{"formula": "AlGeTe3", "case": "point defect V_Al⁰ in a sheet, calculated in a cell of 40 atoms", "xc": "r²SCAN+D3(BJ)", "remark": "doubtful", "net spin moment of the cell [μB]": 3}
{"formula": "In6ReO12", "sg": "R-3", "case": "point defect V_O⁰ (4-fold site), calculated in a cell of 38 atoms", "xc": "r2SCAN", "net spin moment of the cell [μB]": 2, "largest spin moment on one atom [μB]": 0.493}
{"formula": "TeO3", "case": "Cl substituting for O in a sheet, 1 in 24", "xc": "HLE17", "remark": "doubtful", "net spin moment of the cell [μB]": 0.500, "largest spin moment on one atom [μB]": 0.062}
{"formula": "rhombohedral BiFeO3", "case": "point defect Pt_Bi, 1 of 8 replaced", "xc": "HLE16", "net spin moment of the cell [μB]": 1, "largest spin moment on one atom [μB]": 3.898}
{"formula": "Mn2CoAl", "sg": "F-43m", "case": "Ag substituting for Mn (next to 4 Al and 4 Mn), 25% Ag", "xc": "PBEsol+SOC", "remark": "doubtful: the moment doesn't fit the electron count, so bands are partly filled on this k-mesh", "net spin moment of the cell [μB]": 11.04, "largest spin moment on one atom [μB]": 3.104, "largest orbital moment on one atom, in size [μB]": 0.062}
{"formula": "WO3", "sg": "Pm-3m", "case": "Sn substituting for W, 1 in 8", "xc": "PBEsol", "remark": "doubtful: the moment doesn't fit the electron count, so bands are partly filled on this k-mesh", "net spin moment of the cell [μB]": 1.189, "largest spin moment on one atom [μB]": 0.041}
{"formula": "CdAl4P4Se", "sg": "R3m", "case": "point defect V_Al⁰ (site 4 of 4), calculated in a cell of 40 atoms", "xc": "rev-vdW-DF2", "net spin moment of the cell [μB]": 1, "largest spin moment on one atom [μB]": 0.109}
{"formula": "Pb5SnS3Se3", "sg": "P3m1", "case": "Sb substituting for S (site 1 of 3), 1 in 9", "xc": "PBEsol", "remark": "doubtful", "net spin moment of the cell [μB]": 0.445, "largest spin moment on one atom [μB]": 0.082}